Simulation summary

crystal & symmetry & method & remark & energy of mixing from CuHg2GaTe3S and CuHg2GaSe3S in the Cm structure [meV/atom] \\
\hline
CuHg2GaTe2SeS & P1 & vdW-DF-cx & doubtful: it includes the strain energy of another functional's geometry & 0.232 \\